First-principles data

Task: estimate the r²SCAN result for monoclinic Mn₃CrP₄ (space group Pm, no. 6).
Answer: bulk modulus under hydrostatic loading 20.9 GPa

Task: estimate the r2SCAN+rVV10 result for Mn3Se2S4 (space group P3m1).
Answer: bulk modulus under hydrostatic loading 20.2 GPa and universal anisotropy index (5G_V/G_R + K_V/K_R − 6) 6.5

Q: What does r2SCAN+rVV10 give for tetragonal Bi₅GaBa₂ (space group I4mm, no. 107)?
A: The bulk modulus under hydrostatic loading is 24.2 GPa and the universal anisotropy index (5G_V/G_R + K_V/K_R − 6) is 1.7.